First-principles data

## dissociation of adsorbed C2H6 into 2 adsorbed CH3 on Ru(10-11)
RPBE//rev-vdW-DF2 results
remark: only an estimate, as no saddle converged
TS energy vs. gas-phase reactant: 2.30 eV

## reaction MoCp(CO)2(NO)* → Mo(cyclo[CCHCHCHCH])(CO)2(NO)* + H* on Mo(110) precovered with 11.4 H per nm², lateral cell area: 1.75 nm²
optB88-vdW//rev-vdW-DF2 results
remark: the same calculation in rev-vdW-DF2 missed its lab check on clean surfaces' barriers; the barrier may be too high, as the path starts above the reactants' lowest state
TS energy vs. gas-phase reactant: -3.28 eV
change in transition-state energy from the clean surface, with both energies relative to the gas: 0.63 eV